Computed values

Crystal  Symmetry  Theory  Result
HfMn4Mo  F-43m, cubic  DFT-r2SCAN  imaginary part of the interband dielectric function at 0.5 eV 63; imaginary part of the interband dielectric function at 0.75 eV 48; imaginary part of the interband dielectric function at 1 eV 39; imaginary part of the interband dielectric function at 1.25 eV 38; imaginary part of the interband dielectric function at 1.5 eV 31; imaginary part of the interband dielectric function at 2 eV 26
P3Pd3Sr2  Immm, orthorhombic  DFT-r2SCAN  imaginary part of the interband dielectric function at 0.5 eV 32; imaginary part of the interband dielectric function at 0.75 eV 28; imaginary part of the interband dielectric function at 1 eV 19; imaginary part of the interband dielectric function at 1.25 eV 13; imaginary part of the interband dielectric function at 1.5 eV 13; imaginary part of the interband dielectric function at 2 eV 9.6
CoNiZn2  Cmmm, orthorhombic  DFT-r2SCAN  imaginary part of the interband dielectric function at 3 eV 11; imaginary part of the interband dielectric function at 5 eV 8.3
Mg14ZnSb  Amm2  DFT-r2SCAN  imaginary part of the interband dielectric function at 0.5 eV 184; imaginary part of the interband dielectric function at 0.75 eV 124; imaginary part of the interband dielectric function at 1 eV 87; imaginary part of the interband dielectric function at 1.25 eV 51; imaginary part of the interband dielectric function at 1.5 eV 31; imaginary part of the interband dielectric function at 2 eV 15